Simulation summary

Calculations on an In atom (bonded to 6 O; 2.23 Å from the defect) at an O vacancy (charge +2; the missing O was bonded to 3 In and 1 Zn; nearest metals In at 2.2 Å, Zn at 2.3 Å, In at 2.4 Å, In at 2.6 Å and Ga at 3.1 Å) in InGaZnO4 with an amorphous structure with LAK on r2SCAN geometries (remark: such values missed their lab check, which had only other elements; a learned potential made the glass) yield a ¹¹⁵In quadrupolar coupling constant C_Q of 302 MHz.

With r2SCAN on r2SCAN+rVV10 geometries, we obtain for a Hf atom (in a molecule with no bond to the surface; bonded to 3 N and 5 C) of intact adsorbed HfCp(NMe2)3 on amorphous SiO2 bearing 4.1 OH groups per square nanometer (adsorbate coverage of 0.69 per nm²) (remark: one small patch, and a learned potential made the glass; the surface is metastable, as it has a lower form; at best metastable, as a reacted form is lower) a ground-state Bader charge of Hf of 2.29 e, a Bader charge of Hf with the core hole (hole charge included) of 2.23 e and an adsorbate Bader electron gain in the core-hole state (overstates charge transfer) of 0.08.